a free-standing (011) film of 5 cation layers cut from polar orthorhombic (Pmn21) HfO2, indexed on a 3.4 × 5.1 × 3.8 Å cell, with 1 × (OH⁻ added on the positive face and H⁺ added on the negative face) per 43 Å² cell, faces named by its polarization as cut / r2SCAN+rVV10 (remark: not checked against measurements; the film left that phase as it relaxed, and what it became depends on the search; sensitive to the arrangement of H; the k-mesh can miss a band edge) / IE (positive polar face): 5.48 eV / ionisation energy I of the surface with negative bound charge: 6.65 eV / EA (positive polar face): 1.42 eV / electron affinity of the negative polar surface: 2.59 eV / calculated bandgap (counting any surface states): 4.06 eV